Computed values

RPBE gives Mg1 Nd1 Sn1 (210) (Pnma) an adsorption energy of H by RPBE of -0.40 eV, an adsorption energy of CH3 by RPBE of 0.65 eV and an adsorption energy of H less that of CH3 by RPBE of -1.05 eV. RPBE predicts that P3 W2 (100) (C2/m) has an adsorption energy of H by RPBE of -0.34 eV, an adsorption energy of S by RPBE of -0.28 eV and an adsorption energy of H less that of S by RPBE of -0.06 eV. RPBE predicts that Cd1 Ni2 Tb2 (010) (Cmmm) has an adsorption energy of H by RPBE of -0.62 eV, an adsorption energy of CH3 by RPBE of 0.51 eV and an adsorption energy of H less that of CH3 by RPBE of -1.13 eV. RPBE predicts that Cu4 Ge4 Nd3 (011) (Immm) has an adsorption energy of H by RPBE of -0.14 eV. RPBE gives the (001) surface of TiPt5P (P4/mmm) an adsorption energy of H by RPBE of -0.14 eV. RPBE gives Ga2 Mg1 Pd2 Sn1 (0001) (R3m) (remark: relaxed again to a volume 11% larger than its try's) an adsorption energy of H by RPBE of 0.37 eV, an adsorption energy of CO by RPBE of -0.46 eV and an adsorption energy of H less that of CO by RPBE of 0.82 eV. RPBE predicts that Si1 Sr1 (101) (Pnma) has an adsorption energy of H by RPBE of -0.71 eV, an adsorption energy of O by RPBE of -1.75 eV and an adsorption energy of H less that of O by RPBE of 1.04 eV. RPBE predicts that Ir2 Pd7 Ta3 (001) (C2/m) has an adsorption energy of H by RPBE of -0.17 eV, an adsorption energy of OH by RPBE of -0.90 eV and an adsorption energy of H less that of OH by RPBE of 0.73 eV. RPBE gives Cu6 Ga1 Zn1 (111) (Fm-3m) an adsorption energy of H by RPBE of -0.12 eV, an adsorption energy of CH3 by RPBE of 1.35 eV and an adsorption energy of H less that of CH3 by RPBE of -1.47 eV. RPBE gives Nb5 Te4 (110) (I4/m) an adsorption energy of H by RPBE of 0.07 eV. RPBE gives Nb2 Sb4 Ta3 (101) (Cm) an adsorption energy of H by RPBE of -0.09 eV. RPBE gives Cu1 Ga2 Ti1 (111) (P4/mmm) an adsorption energy of H by RPBE of -0.27 eV. RPBE gives Gd1 P1 Zr1 (001) (I4/mmm) an adsorption energy of H by RPBE of 0.01 eV. RPBE gives the (001) surface of Fe2PdCuSb2 (P4mm) an adsorption energy of H by RPBE of 0.56 eV, an adsorption energy of CO by RPBE of -0.45 eV and an adsorption energy of H less that of CO by RPBE of 1.01 eV. RPBE gives B12 Mg2 Nb3 Y2 (0001) (R-3m) an adsorption energy of H by RPBE of -0.11 eV, an adsorption energy of CH3 by RPBE of 1.09 eV and an adsorption energy of H less that of CH3 by RPBE of -1.21 eV. RPBE predicts that B6 Nb3 Ni20 (111) (Fm-3m) has an adsorption energy of H by RPBE of -0.69 eV, an adsorption energy of CH3 by RPBE of 0.50 eV and an adsorption energy of H less that of CH3 by RPBE of -1.19 eV. RPBE gives the (112) surface of ThRh2P2 (P4/nmm) an adsorption energy of H by RPBE of -0.15 eV, an adsorption energy of CH3 by RPBE of 0.63 eV and an adsorption energy of H less that of CH3 by RPBE of -0.78 eV. RPBE gives the (100) surface of MnCo5Ge2 (P4/mmm) an adsorption energy of H by RPBE of -0.64 eV, an adsorption energy of N by RPBE of -0.68 eV and an adsorption energy of H less that of N by RPBE of 0.04 eV. RPBE predicts that Ac1 In1 Pt1 (11-21) (P-62m) has an adsorption energy of H by RPBE of -0.18 eV. RPBE predicts that As2 Cu1 Er1 (102) (P4/nmm) has an adsorption energy of H by RPBE of -0.13 eV, an adsorption energy of CH3 by RPBE of 0.64 eV and an adsorption energy of H less that of CH3 by RPBE of -0.77 eV. RPBE predicts that Cu1 Eu1 Ga3 (112) (I4mm) has an adsorption energy of H by RPBE of 0.03 eV.